First-principles data

r2SCAN+rVV10, from the Fermi surface run on Cs2AuH2 in I4/mmm finished: ⟨ωp⟩ = 1.84 eV